Calculated properties

Task: estimate the r2SCAN result for SrNiIrSn2 in I-4m2.
Answer: theoretical band-gap energy 0.00 eV

Task: estimate the r2SCAN result for La$_2$Pd$_4$Au$_2$Ge in I4/mmm, no. 139.
Answer: reflectivity at 450 nm 45 %, reflectivity at 550 nm 47 %, reflectivity at 633 nm 58 % and reflectivity at 650 nm 59 %